Computed values

Calculations on an ordered monolayer of the alcohol C18H38O (R-OH → RO* + ½ H2, R = octadecyl) on adsorbate-free TiN(100) (4.48 molecules per nm², 2 per cell) with rev-vdW-DF2 (remark: this kind of calculation missed its lab check; such changes were mostly too negative) yield a work function change upon coating of 0.07 eV.